Computed values

## Zn_Ti substitutional defect at the (011) twin boundary in C54-type TiSi2, most stable site, one solute atom per 1.13 nm², with a the shortest axis and c the longest
r²SCAN results
nearest Si neighbour distance from the Zn solute: 2.64 Å
nearest Ti neighbour distance from the Zn solute: 2.92 Å
Bader charge on the Zn solute atom: 0.30 e
V_Voronoi of the Zn solute: 16.3 Å³